Calculated properties

When interstitial Ar diffusion in Ti₅Si₃ (#193) is calculated with r2SCAN+rVV10 on rescaled r2SCAN geometries (remark: not checked against measurements), the migration barrier for 3D diffusion without ZPE correction is 6.09 eV and the migration energy Em for three-dimensional diffusion including r2SCAN ZPE is 6.09 eV.